zinc blende BN, Mg(B)–V(N) complex, charge +1, spin 1/2, about C3v symmetry, nucleus: B with 4 N at 1.54 to 1.61 Å, 2.36 Å from the atom with the most spin, mean of 3 alike; r²SCAN on HSE06 geometries; ¹¹B nuclear quadrupole coupling eQV_zz/h: 0.81 MHz; net unpaired spin inside the atomic Voronoi polyhedron: 0.006 electrons